Computed values

At the r2SCAN meta-GGA level, Zr2AsTe (R3m, rhombohedral) shows a volume of 22.6 Å³/atom.
At the Meep, on r²SCAN+rVV10 with the gap of HSE06 level, MgV2O5 (Cmcm, orthorhombic) shows a wire-grid extinction ratio at 193 nm of 2.1 dB and a wire-grid transmittance at 193 nm of 85 %.
At the r2SCAN meta-GGA level, ZrVO4 (I41/a) shows a formation energy of -3.15 eV/atom.
At the phonons at Γ and the response to a field (r²SCAN) level, AgHgSI (P212121, orthorhombic) shows a static permittivity, as AMSET was given it of 11.1 and a polar phonon's effective energy of 9 meV.
According to r²SCAN+rVV10, the (310) face of PrPd2Sn4 (Cmcm, orthorhombic) has a work function of 4.24 eV.
At the r2SCAN meta-GGA level, In2Ga3As3S3 (P31m, trigonal) (temperature: 300) shows a lattice thermal conductivity along c at 300 K by the Boltzmann equation in r2SCAN of 9.68 W/(m K).
According to r2SCAN meta-GGA, the (103) surface of La3IrSn (Pnma) has a work function of 2.56 eV.
At the r2SCAN meta-GGA level, ordered Sc1.5Al0.5N (P63/mmc, hexagonal) shows a spread of the superconducting gap over the Fermi surface in r2SCAN, with any correction for spin-orbit coupling of 233 %, a London penetration depth without defects of 60.8 nm, a coherence length without defects in r2SCAN, with any correction for spin-orbit coupling of 433 nm, a product of λ and the phonons' mean square energy in r2SCAN, with any correction for spin-orbit coupling of 396 meV² and a logarithmic mean energy of the phonons that couple in r2SCAN, with any correction for spin-orbit coupling of 19.1 meV.
According to r2SCAN meta-GGA, DyYFe4 (F-43m) (remark: 4f moments left out) has a largest atomic moment of 2.56 μB, a magnetisation of 0.89 T, a size of the spin polarisation at Fermi level of 75 % and a lead of parallel spins over the best other order of 77 meV per magnetic atom.
According to r2SCAN meta-GGA, Ba3Nb16O23 (Cmmm, orthorhombic) has a root-mean-square Fermi velocity of 3.61 10⁵ m/s, a plasma frequency along a of 1.57 eV, a plasma frequency along b of 1.29 eV and a plasma frequency along c of 2.98 eV.
At the r2SCAN meta-GGA level, Hf3Pd4 (R-3, rhombohedral) shows a magnetic moment of 0.00 μB/atom.
At the r²SCAN+U+rVV10 level, CaFe2Cl8 (C2/c, monoclinic) shows a bulk modulus of 12 GPa.
According to r2SCAN meta-GGA, the (310) surface of Zr3Si2 (P4/mbm) has a surface energy of 2.14 J/m2.
At the a photodiode's simulation (drift-diffusion, with HSE06's gap and AMSET on r²SCAN's bands) level, GaS (R-3m, rhombohedral) shows a bandwidth-efficiency product of 0.00 GHz.
According to r²SCAN with spin-orbit coupling, GeAs4Te7 (P-3m1, trigonal) has an inversion energy by r2SCAN (negative if inverted) of -0.17 eV.
At the linear response in PBEsol level, NdCu4Be (P-6m2, hexagonal) shows an electron-phonon coupling λ of 0.56.